Simulation summary

model SiOCH: methylated a-SiO$_{2}$, 2.8 Si-CH$_{3}$ nm⁻², 1.4 OH nm⁻², reaction BuNH2 → C4H10N* + H* (by N-H scission, opening one of the surface's Si-O bonds; BuNH2 = butylamine), in-plane cell area 1.45 nm², pressure of the gas 10 Pa / transition-state theory on ωB97M-V//r²SCAN+rVV10 (remark: r2SCAN+rVV10 missed its lab check on sticking probabilities; a lower path may exist; one patch of a glass that a learned potential made; the slab may have a lower form; with estimated vibrations) / log10(k/s⁻¹) from the adsorbed state at 250 °C: -3.2